3-atom manganese nucleus on the clean GaAs(110) surface, lowest form found, unreacted with the surface by PBEsol (remark: the same calculation in r2SCAN+rVV10 missed its lab check; an atom lies within the surface; includes a change of depth between the clusters; rests on an intact structure that is metastable against reacting with the surface) -> detachment energy of one atom to an isolated adatom 0.46 eV